First-principles data

ruthenium nickel silicide Ru₅NiSi₆ in C2/m, -2% [010] uniaxial strain by r2SCAN → average volume per atom 12.2 Å^3/atom
V₁₁Co intermetallic in Immm by PBEsol (remark: doubtful: the average over energy may be far from the value at the Fermi level itself, and can even change the other way) → average DOS within approximately ±0.4 eV of the Fermi level 1.262 states/eV per atom
RhNiAgIn₃ intermetallic in Amm2, -2% equibiaxial strain in (001) by PBEsol → average volume per atom 16.4 Å^3/atom
MoTa₂S₄Se₂ in P3m1 by LDA (remark: doubtful: it includes the strain energy of another functional's geometry) → E_form -1.05 eV atom⁻¹
As3Te2S2 in C2/m by PET-MAD-S 1.6 (machine-learned potential) → average volume per atom 26.2 Å^3/atom
Y3ScO6 in R-3 by vdW-DF → calculated direct band gap 4.872 eV
Zr₂BAs in Cmcm by rev-vdW-DF2 → average DOS within approximately ±0.2 eV of the Fermi level 0.398 states/eV per atom
BaAgPO4 in I-4 by PBEsol → energy at which optical absorption first reaches 10 per micrometre 5.484 eV, R(589 nm) 8.101 %, real part of the complex refractive index at 589 nm 1.796, absorption index k at 589 nm 0.000, real part of the complex refractive index at 193 nm 2.084, absorption index k at 193 nm 0.708
La₂Rh₃Zn intermetallic in R3̄m by vdW-DF3-opt1 → average DOS within approximately ±0.2 eV of the Fermi level 0.507 states/eV per atom
ZnPbSeTe in Cc by PET-OMAD-S (machine-learned potential) → compression modulus 33 GPa
Fe₂Co₅Ni₃ intermetallic in C2/m by MACE-MPA-0 (machine-learned potential) (remark: without LO-TO splitting) → ω_max(Γ) 237 1/cm
CO₂ in Pbcn, P = 6 GPa by r2SCAN+D3(BJ) → me* 0.93 m_0
RuLiSi₂O₆ in R3 by CHGNet 0.3.0 (machine-learned potential) → compression modulus 211 GPa
Rh₅PtAl₆ intermetallic in Cmmm by HSE06 → average DOS within approximately ±0.4 eV of the Fermi level 0.219 states/eV per atom
MgRh₆Ni intermetallic in C2/m by PBEsol (remark: doubtful: the average over energy may be far from the value at the Fermi level itself, and can even change the other way) → average DOS within approximately ±0.2 eV of the Fermi level 1.229 states/eV per atom
niobium molybdenum oxide Nb₂MoO₈ in Cmm2 by PBEsol0 → energy at which optical absorption first reaches 10 per micrometre 4.434 eV, R(589 nm) 15.11 %, real part of the complex refractive index at 589 nm 2.272, absorption index k at 589 nm 0.000, real part of the complex refractive index at 193 nm 2.517, absorption index k at 193 nm 1.511
BSe in Fm3̄m by r2SCAN+rVV10 → average volume per atom 12.9 Å^3/atom
NaSr₂O₂I in R3̄m by PBEsol → softest optical mode frequency at q = 0 (negative if unstable) 43.81 1/cm, relative permittivity εr (electronic contribution, averaged over directions) 3.814, long-wavelength refractive index n∞ averaged over polarisation directions 1.953
indium gallium nitride InGaN₂ in R3m, applied [112̄0]–[11̄00] shear of +1.2% by SevenNet-0+D3(BJ) (machine-learned potential) → E_strain 0.431 meV per atom, τ_shear 0.846 GPa
magnesium copper gallium selenide Mg₂CuGaSe₄ in I4̄, P = 6 GPa by DD-r2SCANH → calculated direct band gap 2.870 eV, optical transition energy (median) 7.401 eV
Mg₂RhAl₃ intermetallic in R3̄m by r2SCAN → average volume per atom 16.6 Å^3/atom
cesium chromium telluride CsCrTe₂ in R3m, P = 1 GPa by LDA → average volume per atom 29.0 Å^3/atom
Zr₂MnIn intermetallic in P4/mmm by r2SCAN (remark: doubtful: differences from other cells or methods may come from unequal k-meshes, smearings or other settings) → arithmetic mean of the Voigt and Reuss shear moduli 46.74 GPa, E_VRH 124.7 GPa, C44 44.21 GPa
In4Al2NP5 in Pm by MACE-MPA-0 (machine-learned potential) → E_form -0.25 eV atom⁻¹
Gd2PtAl4Si2 in I4/mmm by PET-OMat-S (machine-learned potential) (remark: without LO-TO splitting) → ω_max(Γ) 364 1/cm
Na2HgSnS2Te2 in Fmm2, +1% uniaxial strain along [001] by PET-MAD-S 1.6 (machine-learned potential) → average volume per atom 32.5 Å^3/atom
Sc₂OsPd intermetallic in P4/mmm by HSE06 → E_form -0.88 eV atom⁻¹
In4Sb3Se in Cmmm by SCAN (remark: doubtful: it includes the strain energy of another functional's geometry) → E_form -0.15 eV atom⁻¹
YBaSe₂F in P4/mmm by PBEsol → me* 0.30 m_0
VW₂Se₄Te₂ in P3m1, -1% equibiaxial strain in (0001) by r2SCAN+D3(BJ) → magnetic moment per atom 0.11 μ_B/atom
Ga₇P₂N₄Sb in R3m by PBEsol → average DOS within approximately ±0.4 eV of the Fermi level 0.138 states/eV per atom
Ir₂Cu₂Al₃ intermetallic in I4mm by MS-B86bl → calculated band gap 0.00 eV